Simulation summary

Crystal; Symmetry; Method; Remark; E_form [eV/atom]; experiment
Ti6PdSb2; P-62m; HSE; -; -0.50; -
L12 NbZn3; -; r²SCAN; -; -0.20; -
KLiZrF6; P312; RPA@r2SCAN; -; -3.55; -
TaAl; Cmmm; HSE; doubtful: it includes the strain energy of another functional's geometry; -0.30; TaAl (phase not stated): formation enthalpy -19.2 kcal/mol (298 K)
CdZnS2; I-42d; vdW-DF-cx; doubtful: it includes the strain energy of another functional's geometry; -0.77; -
zirconium(III) nitride (ZrN); P-62m; r²SCAN; -; -1.63; ZrN (B1, Fm-3m): formation enthalpy -365.5 kJ/mol
BaCaBiPO6; R3; GGA-PBEsol; -; -2.20; -
Mg6ZnAl; Pm-3; HSE; -; 0.01; -
MoPtNi2; I-4m2; DFT-LDA; doubtful: it includes the strain energy of another functional's geometry; -0.21; -
molybdenum hemicarbide (Mo2C); P-3m1; DFT-LDA; doubtful: it includes the strain energy of another functional's geometry; -0.12; Mo2C (hexagonal, P63/mmc): formation enthalpy -11 kcal/mol
Sc4ZrRh; P4/mmm; TM; -; -0.27; -
LiInO2; I-42d; RPA@r2SCAN; -; -1.88; -
In2Al3P4As; R3m; WC; doubtful: it includes the strain energy of another functional's geometry; -0.39; -
CaSc2AlO; P4/mmm; DFT-LDA; -; -1.56; -
zirconium(IV) bromide (ZrBr4); P2/c; DFT-LDA; doubtful: it includes the strain energy of another functional's geometry; -1.71; ZrBr4 (Pa-3): formation enthalpy -803 kJ/mol (298 K)
Zr2AgZn6; P6/mmm; PET-OMAD-S (machine-learned potential); -; -0.20; -